First-principles data

crystal	system	functional	remark	specific resistance added to the clean boundary's [fΩ m²]	specific resistance [fΩ m²]	mean electron reflection probability [%]	Landauer conductance per area [×10¹⁵ S/m²]
Al substituting for Sc at the Σ5 (210)[001] symmetric tilt grain boundary in L12 Al3Sc	0.89 solute atoms per nm²	r2SCAN + Landauer transport	this method missed its lab check on pure metals' clean boundaries; may not be converged	0.16	1.70	49.5	0.2910